DFT results

When silver incorporated on the cobalt sublattice (Ag_Co) in C1b MnCoSb (substituted fraction x = 1/8) is calculated with PBE, the average DOS within approximately ±0.4 eV of the Fermi level is 0.593 states/eV per atom, the M_tot per cell is 26.23 Bohr magnetons and the maximum local spin moment is 3.428 Bohr magnetons.